{"formula": "rhombohedral LiPF6", "sg": "R-3, No. 148", "xc": "r2SCAN+rVV10", "crystal density [g/cm³]": 3.09, "energy relative to the most stable decomposition products [meV/atom]": -80, "energy of cohesion [eV per atom]": 4.31, "experimental value": "density = 2.84 g/cm³"}
{"formula": "Ti2Si2O7", "sg": "C2/m", "case": "wavelength: 589", "xc": "HSE06 with independent particles, at long wavelengths", "HSE06 independent-particle refractive index in the long-wavelength limit": 1.79, "static birefringence Δn (HSE06, IPA)": 0.080}
{"formula": "crichtonite-type BaMn3Ti18O38", "xc": "r2SCAN+U", "incompressibility [GPa]": 178}
{"formula": "Mn3Ni7Ge2", "sg": "I4/mmm", "xc": "r²SCAN", "largest site-resolved magnetic moment [Bohr magnetons]": 3.63, "magnetization [T]": 1.22, "abs((N_↑ − N_↓)/(N_↑ + N_↓)) at E_F [%]": 29, "magnetic energy difference ΔE = E_other − E_FM (lowest-energy other order) [meV per magnetic atom]": 17}
{"formula": "stannite Cu2MgSnSe4", "case": "temperature: 300", "xc": "r2SCAN+rVV10", "LTC in the direction of easiest heat flow at 300 K from the phonon Boltzmann equation at the r2SCAN level [W m-1 K-1]": 4.95, "direction-averaged phonon thermal conductivity of the isotopically pure crystal at 300 K from the Boltzmann transport equation with r2SCAN [W m-1 K-1]": 4.72, "4-phonon to total scattering rate ratio for heat-carrying modes (phonon BTE, r2SCAN, 300 K) [%]": 19.6, "phonon mean-free-path at a normalised accumulated thermal conductivity of 0.5 at 300 K (Peierls–Boltzmann equation, r²SCAN) [nm]": 145.2, "r2SCAN-BTE κ_l ∥ a at 300 K [W m-1 K-1]": 4.95, "BTE-calculated b-direction phonon thermal conductivity κ_ph at 300 K in r2SCAN [W m-1 K-1]": 4.95}
{"formula": "tetragonal CdZnS2", "sg": "P-4m2, No. 115", "xc": "r2SCAN+rVV10", "crystal density [g/cm³]": 4.56, "energy relative to the most stable decomposition products [meV/atom]": 18, "energy of cohesion [eV per atom]": 3.15}
{"formula": "Bi3NbO7", "sg": "P-1", "xc": "r2SCAN+rVV10", "net spin moment [μ_B/atom]": 0.00}
{"formula": "chalcopyrite ZnGeAs2", "case": "temperature: 600, bands: hse06, carriers: electrons, doping: 19", "xc": "perturbation theory (r2SCAN)", "high-frequency dielectric constant used as input to AMSET": 13.5}
{"formula": "orthorhombic Y2NiGaSn5", "sg": "Amm2, No. 38", "xc": "Eliashberg theory (on r2SCAN's linear response, with PBEsol's spin-orbit correction)", "Sommerfeld constant from r2SCAN with any spin-orbit coupling correction included [mJ/(mol K²)]": 10.59, "T_c (anisotropic Eliashberg, r2SCAN, any SOC correction included) [K]": 0.2, "λ_e-ph": 0.39, "isotropic Eliashberg T_c [K]": 0.2, "London magnetic penetration depth of the defect-free crystal [nm]": 57, "clean-limit coherence length (r2SCAN, with any SOC correction) [nm]": 3320}
{"formula": "orthorhombic Sc6SbSe4", "sg": "Cmcm, No. 63", "xc": "r2SCAN+rVV10, from the optical spectrum", "Drude plasma frequency [eV]": 2.08}
{"formula": "CuAl2-type FeSn2(312) surface", "xc": "r²SCAN", "γ_surf [J/m^2]": 0.86}
{"formula": "tetragonal KRh2P2", "sg": "I4/mmm, No. 139", "xc": "r²SCAN", "ΔE_f [eV per atom]": -0.85}
{"formula": "tetragonal Ba2Fe2As4O11", "sg": "I4/mcm, No. 140", "xc": "r2SCAN+U", "crystal density [g/cm³]": 4.67, "energy relative to the most stable decomposition products [meV/atom]": -21}
{"formula": "trigonal Cs2SnSb2S6", "sg": "P-3, No. 147", "xc": "r2SCAN+rVV10", "crystal density [g/cm³]": 4.12, "energy relative to the most stable decomposition products [meV/atom]": -9, "energy of cohesion [eV per atom]": 3.45}
{"formula": "half-Heusler VRuSb", "sg": "F-43m", "case": "compare: mixture", "xc": "RPBE", "GGA-RPBE energy gap [eV]": 0.23}
{"formula": "orthorhombic KCuZrSe3", "sg": "Cmcm, No. 63", "xc": "Boltzmann equation in the hybrid HSE06", "off-diagonal share of the lattice thermal conductivity at 300 K in an HSE06 BTE calculation [%]": 16.41, "max/min LTC anisotropy at 300 K (DFT-HSE06 + BTE)": 4.42, "κ_L along the lowest-κ direction at 300 K (HSE06, BTE) [W m-1 K-1]": 0.44, "mode-averaged relative phonon linewidth ⟨Γ/ω⟩ (HSE06 + BTE, 300 K) [%]": 5.31, "average lattice thermal conductivity at 300 K (HSE06) [W m-1 K-1]": 1.4}
{"formula": "cubic Ir3Cu", "sg": "Pm-3m, No. 221", "xc": "r²SCAN", "ΔE_f [eV per atom]": 0.22}
{"formula": "tetragonal MgZnTe2", "sg": "P-4m2, No. 115", "xc": "DD-RSH-CAM with spin-orbit coupling", "computed band gap [eV]": 2.83}
{"formula": "Ti2GaC MAX phase", "sg": "P63/mmc", "xc": "r²SCAN", "incompressibility [GPa]": 151}
{"formula": "monoclinic Sc4GeTe3(121) surface", "sg": "P2/c, No. 13", "xc": "r²SCAN", "γ_surf [J/m^2]": 0.53}
{"formula": "Y3AlSe6", "sg": "Cmc21", "xc": "HSE06", "computed band gap [eV]": 2.62}
{"formula": "orthorhombic Ca3Pd2Ga2(111) surface", "sg": "Pbcm, No. 57", "xc": "r²SCAN", "γ_surf [J/m^2]": 0.90}
{"formula": "tetragonal CuHgAuSiS4(103) surface", "sg": "I-4, No. 82", "xc": "r²SCAN", "γ_surf [J/m^2]": 0.24}
{"formula": "tetragonal CaZn11(312) surface", "sg": "I4_1/amd, No. 141", "xc": "r²SCAN", "γ_surf [J/m^2]": 1.14}
{"formula": "monoclinic LiYW2O8", "sg": "P2/c, No. 13", "xc": "HSE06", "phonon thermal conductivity along a at 300 K from the BTE with HSE06 force constants [W m-1 K-1]": 2.94, "lattice thermal conductivity κ_b at 300 K from HSE06 BTE calculations [W m-1 K-1]": 1.46, "lattice thermal conductivity along the c axis at 300 K (BTE, HSE06) [W m-1 K-1]": 2.24, "phonon mean free path at 50% cumulative lattice thermal conductivity at 300 K (BTE, HSE06) [nm]": 8.4, "mean phonon thermal conductivity κ_ph at 300 K for isotopically pure material (Boltzmann transport, HSE06) [W m-1 K-1]": 2.19, "four-phonon scattering fraction for heat-carrying phonons at 300 K (BTE, HSE06) [%]": 6.9}
{"formula": "monoclinic Cu2Al2SeS3", "sg": "C2, No. 5", "xc": "r²SCAN", "TDDFT absorption depth at 30.4 nm [nm]": 81.1, "TDDFT absorption depth at 58.4 nm [nm]": 18.4, "reflectivity at 30.4 nm (TDDFT) [%]": 0.21, "reflectivity at 58.4 nm (TDDFT) [%]": 8.4}
{"formula": "rhombohedral Co3AuSb12", "sg": "R-3, No. 148", "xc": "r2SCAN+rVV10", "remark": "the magnetic order is undecided", "net spin moment [μ_B/atom]": 0.07}
{"formula": "BaCoO2", "sg": "P3121", "xc": "Boltzmann equation in r2SCAN+U+rVV10", "remark": "without scattering by spins", "lattice thermal conductivity along the least conductive direction at 300 K (BTE, r2SCAN+U) [W m-1 K-1]": 2.57, "ratio of maximum to minimum directional lattice thermal conductivity at 300 K from the Boltzmann transport equation with r2SCAN+U": 1.13, "directionally averaged lattice thermal conductivity κ_lat at 300 K from r2SCAN+U with van der Waals corrections [W m-1 K-1]": 2.7}
{"formula": "orthorhombic ErMnAl", "sg": "Imma, No. 74", "xc": "r²SCAN", "remark": "4f moments left out", "net spin moment [μ_B/atom]": 0.00}
{"formula": "monoclinic Ga2Si2O7", "sg": "C2/c, No. 15", "xc": "r2SCAN+rVV10", "crystal density [g/cm³]": 4.26, "energy relative to the most stable decomposition products [meV/atom]": 23, "energy of cohesion [eV per atom]": 5.86}
{"formula": "tetragonal Ta2Co(211) surface", "sg": "I4/mcm, No. 140", "case": "non-spin-polarized", "xc": "r²SCAN", "vacuum work function [eV]": 4.42}
{"formula": "orthorhombic CrVO4", "case": "temperature: 300, grain: 50, mass of: V, mass: 31.0", "xc": "Boltzmann equation in r2SCAN+U, with V's mass set to 31", "remark": "without scattering by spins", "b-axis κ_L at 300 K (r2SCAN+U, phonon BTE, one element's mass altered) [W m-1 K-1]": 27.07, "c-axis lattice thermal conductivity at 300 K from the Boltzmann transport equation in r2SCAN+U with the atomic mass of one element modified [W m-1 K-1]": 30.88, "average lattice thermal conductivity for a grain size of 50 nm at 300 K (BTE, r2SCAN+U, atomic mass of one element changed) [W m-1 K-1]": 12.53}